Simulation summary

Task: estimate the DFT-PBEsol result for ordered BaZr0.5Ti0.5O3 in Fm-3m.
Answer: mean atomic volume 13.5 Å3/atom

Q: What does DFT-PBE give for AlP in P63/mmc?
A: The mean atomic volume is 19.9 Å3/atom.

Q: What does DFT-PBEsol give for a sheet of TaMoTe4?
A: The workfunction is 5.03 eV.

Task: estimate the PET-OMAD-S (machine-learned potential) result for NbRuCN in P-6m2.
Answer: K0 261 GPa

Task: estimate the DFT (LDA) result for GeSi2N4 in Pm (-2.4% biaxial strain in the (100) plane).
Answer: mean atomic volume 10.6 Å3/atom

Task: estimate the PBE+U result for WPtCu2O6 in R-3.
Answer: computed electronic band gap 0.22 eV

Q: What does Stillinger-Weber (force field) give for an ultrathin sheet of MoTe2 (+3% biaxial strain in its plane)?
A: The elastic strain energy is 20.71 meV/atom and the avg. in-plane σ2D (tension > 0) is 2.812 N/m.

Q: What does DFT-PBEsol give for Fe2CaPbO6 in P4/mmm?
A: The net magnetic moment μ is 0.71 μ_B/atom.

Q: What does DFT-PBE give for ordered Sn0.25Si0.75 in P-3m1 (on the lattice of GeSi3)?
A: The nearest-neighbor distance averaged over all atoms is 2.339 Å and the average Sn-site bond length (4 nearest neighbors) is 2.472 Å.

Task: estimate the DFT (r2SCAN) result for Cu2ZnTiS4 in I-4.
Answer: enthalpy of formation -0.93 eV per atom

Task: estimate the DFT (r2SCAN) result for GaB5As6 in Pmm2.
Answer: computed electronic band gap 0.59 eV

Task: estimate the DFT (LDA) result for SnCoCu2Se4 in Fmm2.
Answer: net magnetic moment μ 0.00 μ_B/atom